First-principles data

Within AM05, cubic vacancy-ordered double perovskite Rb2TeI6 is found to have an a of 11.819 angstrom.

CsCl-type GdRh was studied in vdW-DF3-opt2, where its a equals 3.430 angstrom. In experiments on it, a = 3.443 Å (CsCl type).